Q: What does transition-state theory on r²SCAN+rVV10 give for the reaction SiH3(NiPr2) → SiH3* + NiPr2* (dissociative adsorption) on pristine Mo(110) surface (1.12 nm² surface cell) (remark: this method missed its lab check on barriers; a lower path may exist)?
A: The log k (base 10, s⁻¹) referenced to the adsorbed state, T = 100 °C is 7.6, the log k (base 10, s⁻¹) referenced to the adsorbed state, T = 200 °C is 8.8, the log k (base 10, s⁻¹) referenced to the adsorbed state, T = 300 °C is 9.5 and the log k (base 10, s⁻¹) referenced to the adsorbed state, T = 400 °C is 10.1.

Task: estimate the CCSD(T)//ωB97X-D3(BJ) result for vapor-phase N2F2 splitting into two neutral NF species (parent molecule: difluorodiazene) (remark: not checked against measurements).
Answer: ΔE_diss(0 K) 3.93 eV

Task: estimate the one-shot HSE06 on r²SCAN+rVV10 orbitals and geometries result for a vacuum-separated HfO2 (011) slab containing 8 cation layers and constructed from the monoclinic structure (space group P21/c) (bare slab, in-plane cell relaxed, areas from the unrelaxed cell) (remark: this method missed its lab check; the k-mesh can miss a band edge).
Answer: ionization energy from the bulk VBM averaged over both surfaces 7.18 eV

Q: What does LC-ωPBE-D3(BJ)/SMD//B3LYP-D4 give for the Ge–Si oxidation reaction between HO2⁻ and the Ge(SiH3)(OH)2–SiH3 molecular cluster model of SiGe in aqueous solution (stepwise oxidation mechanism, 2 additional explicit waters, etchant concentration 1 mol/L) (remark: this method missed its lab check)?
A: The Gibbs energy of the third intermediate relative to the separated reactants (with the bond broken and nothing in its place, 25 °C) is 17.2 kJ/mol, the Gibbs energy of the fourth transition state relative to the separated reactants (Ge-O forms and O-O breaks, 25 °C) is 62.9 kJ/mol and the Gibbs energy ΔG of the post-reactive complex relative to the reactants at infinite separation (25 °C) is -448.2 kJ mol⁻¹.

Q: What does PBEsol ΔSCF on r²SCAN+rVV10 geometries give for a C atom (in C7H5CoO2; bonded to O and Co) of reacted CoCp(CO)2 (inserted into a surface Si-Si bond) on F-covered Si(100)-p(2×1) with all dimers doubly occupied (one F per dimer Si) (at a coverage of 0.85/nm²) (remark: its lab check passed, but had no case like this; other products may be lower; less sure, as electrons probably drifted into a level that the hole pulls down)?
A: The binding energy E_b of the carbon 1s level with respect to the vacuum level of the surface without adsorbates (calibrated to one measured line) is 292.26 eV.

Q: What does RPBE//r²SCAN+rVV10 give for the removal of one surface atom as TiO2(g) on initially bare TiN(100), after replacing 2.8 N per nm² by 2 O each (0.71 nm² cell) (remark: not checked against measurements; a rebuilt layer, which a real surface needn't reach; an upper bound)?
A: The lowest removal energy found among the sites, with any ligands supplied by the surface is 4.70 eV.

Task: estimate the RPBE//rev-vdW-DF2 result for the reaction Ti(CH3CH(CH2)CH3)(CH3)Cl2* + H* → Ti(CH3)Cl2* + CH3CH(CH3)CH3* on Al-terminated γ-TiAl(110) (remark: this method puts whole depositions too far uphill; may include the slab's own magnetism).
Answer: energy of reaction with all species adsorbed separately -0.52 eV

Task: estimate the RPBE on r²SCAN geometries result for an extra V atom in amorphous Ru50Ta50 (relaxed from the largest voids, mean over sites) (remark: the same calculation in r2SCAN missed its lab check; a learned potential made the glass; single hops understate the barrier to diffusion).
Answer: migration barrier of the lowest-energy single hop, relative to its starting site 1.22 eV